DFT results

[DFT-r2SCAN] GaNi8Pt2(110) surface (space group C2/m), 3.5 Å film: net magnetic moment μ = 0.62 μB per atom
[DFT-r2SCAN] Zr3TiN4 (space group I4/mmm), (100) surface, 11.2 Å film: mean nearest-neighbour distance = 2.198 Å, extent of the slab's atomic coordinates along the surface normal = 9.149 Å, minimum atomic pair distance r_min = 2.098 Å
[DFT-r2SCAN] Al5Ga(10-10) surface (space group P-3m1), 7.4 Å film: surface formation energy = 0.93 J m⁻²
[DFT-HSE06] ordered Sn0.2Ge0.4Si0.4(001) surface (space group C2/m), 11.0 Å film, hydrogen-capped: theoretical E_g^dir = 1.423 eV, surface energy referenced to the bulk and molecular H2 = 0.422 J m⁻²
[PET-OMat-S (machine-learned potential)] La3Ru2Zn9 (space group C2/m), Ca substituting for La (17-fold site), 1 in 6: substitution energy E_sub = 0.48 eV
[DFT-r2SCAN] CuGaInTe4 (space group P222): density ρ = 5.726 g/cm³, mean nearest-neighbour distance = 2.623 Å, mean nearest-neighbour (NN) distance of gallium for a coordination number of 4 = 2.641 Å, mean nearest-neighbour (NN) distance of indium for a coordination number of 4 = 2.792 Å
[DFT-PBEsol] NbRbS3 (space group Cm): a-axis lattice constant = 9.697 Å, b-axis lattice constant = 13.64 Å, unit cell dimension c = 6.109 Å
[DFT-r2SCAN] RhPdAs, (100) film, about 8 Å thick (on the ordered crystal's own axes), with Co for the outermost Rh: net magnetic moment μ = 0.20 μB per atom
[DFT-PBEsol] Cu3Au-type InNi3, Ru-on-In substitution, 1 in 8: substitution energy E_sub = 0.38 eV
[DFT-PBEsol] La3IrSn3Ge2 (space group P-62m), (10-10) surface, 19.8 Å film (remark: doubtful: the cells may differ in a second way, such as a distortion that only some of them made, so their differences needn't come from the stated change): DOS within ~0.2 eV of E_F = 0.477 states/eV per atom
[BEEF-vdW] Na2RbSe4Ta (space group I-42m): theoretical band gap = 2.07 eV
[DFT-r2SCAN] La2MgMnO6 (space group R-3), Cu-on-Mg substitution, 1 in 4: total spin moment per cell = 13 Bohr magnetons, highest spin moment of any atom = 2.599 Bohr magnetons
[DFT-PBEsol] Fe4RuTi5(110) surface (space group P4/mmm), 4.2 Å film: surface formation energy = 2.67 J m⁻²
[DFT-r2SCAN] Mg2RuPt9 (space group P4/mmm), neutral Mg vacancy, 24-atom cell: DOS within ~0.4 eV of E_F = 0.967 states/eV per atom
[DFT-PBEsol] Pd6AuZn2, (010) film, about 11 Å thick ({001} on the underlying tetragonal axes), with Ni for the outermost Pd: net magnetic moment μ = 0.13 μB per atom
[rev-vdW-DF2] Mo4SSe3Te4 (space group P1), neutral Se-on-Te antisite (site 1 of 4), 24-atom cell, from the pure elements (remark: doubtful: it includes the strain energy of another functional's geometry): ΔE_f = -0.71 eV